Computed values

| crystal | symmetry | case | method | theoretical band gap [eV] | experimental value |
|---|---|---|---|---|---|
| PbSSeSn | Pm | - | DFT-HSE06 | 1.03 | - |
| CdCu2S4Sn | C2 | - | DFT-HSE06 | 1.26 | CdCu2S4Sn (I-42m): band gap 1.41 eV |
| Hf2S8SnZr | C2/m | nanosheet, 2 layers thick | BEEF-vdW | 1.08 | - |
| CsGaHg2Se4 | - | (001)-oriented slab, around 9 Å in thickness, indices relative to the ordered structure's axes, outermost Hg exchanged for Zn | DFT-PBEsol | 1.73 | - |
| Ba2O3Pd(001) | Immm | thickness t = 19.8 Å | DFT-PBEsol | 0.00 | - |
| Au2Zr(100) | I4/mmm | thickness t = 8.9 Å | HISS | 0.00 | - |
| AgAu2SrZn2(11-20) | P-3m1 | thickness t = 4.5 Å | DFT-HSE06 | 0.00 | - |
| HfPd8Al2 | Immm | - | DFT-HSE06 | 0.00 | - |